DFT results

Cu2SeY2 [R-3m, rhombohedral] by DFT-HSE06 → cutoff MFP giving half of the total lattice thermal conductivity at 300 K by the BTE with the HSE06 hybrid functional 8.0 nm, relative weight of the four-phonon channel in the scattering of phonons that carry heat, from HSE06-based Boltzmann transport at 300 K 9.3 %
Ca6Al2O [C2/m] by DFT-HSE06 → cutoff MFP giving half of the total lattice thermal conductivity at 300 K by the BTE with the HSE06 hybrid functional 6.5 nm, relative weight of the four-phonon channel in the scattering of phonons that carry heat, from HSE06-based Boltzmann transport at 300 K 14.3 %
HfO4V [C2/m, monoclinic] by DFT-HSE06 → cutoff MFP giving half of the total lattice thermal conductivity at 300 K by the BTE with the HSE06 hybrid functional 49.8 nm, relative weight of the four-phonon channel in the scattering of phonons that carry heat, from HSE06-based Boltzmann transport at 300 K 8.6 %
CrO7P2 [P21, monoclinic] by DFT-HSE06 → cutoff MFP giving half of the total lattice thermal conductivity at 300 K by the BTE with the HSE06 hybrid functional 16.2 nm, relative weight of the four-phonon channel in the scattering of phonons that carry heat, from HSE06-based Boltzmann transport at 300 K 20.6 %
8H-SZn by DFT-HSE06 → cutoff MFP giving half of the total lattice thermal conductivity at 300 K by the BTE with the HSE06 hybrid functional 333.5 nm, average lattice thermal conductivity without isotope scattering at 300 K from the Boltzmann transport equation using HSE06 31.35 W m-1 K-1, relative weight of the four-phonon channel in the scattering of phonons that carry heat, from HSE06-based Boltzmann transport at 300 K 16.4 %
TlMn2S4 [P2/m] by DFT-HSE06 → cutoff MFP giving half of the total lattice thermal conductivity at 300 K by the BTE with the HSE06 hybrid functional 5.9 nm, relative weight of the four-phonon channel in the scattering of phonons that carry heat, from HSE06-based Boltzmann transport at 300 K 22.9 %, HSE06 lattice thermal conductivity for 50 nm grains normalized to the bulk value at 300 K 87.8 %
Al3NZr3 [Fd-3m, cubic] by DFT-HSE06 → cutoff MFP giving half of the total lattice thermal conductivity at 300 K by the BTE with the HSE06 hybrid functional 69.3 nm, relative weight of the four-phonon channel in the scattering of phonons that carry heat, from HSE06-based Boltzmann transport at 300 K 3.7 %
spinel MnFe2O4 [Fd-3m] by DFT-HSE06 → cutoff MFP giving half of the total lattice thermal conductivity at 300 K by the BTE with the HSE06 hybrid functional 101.1 nm, relative weight of the four-phonon channel in the scattering of phonons that carry heat, from HSE06-based Boltzmann transport at 300 K 5.4 %